Computed values

r2SCAN+rVV10 predicts that the reaction AsH3(g) + H* → AsH2* + H2(g) (exchange with a surface group; the two bonds swap partners) at a surface Si atom on H-covered Si(001)-2×1 (2.36 nm² cell) has a transition-state interatomic distance of the As–Si bond made in the reaction of 2.82 Å, a transition-state interatomic distance of the H–H bond made in the reaction of 0.99 Å, a transition-state interatomic distance of the As–H bond broken in the reaction of 1.78 Å, a transition-state interatomic distance of the Si–H bond broken in the reaction of 1.79 Å and a lower bound on the imaginary frequency of the transition state of 1075 cm^-1.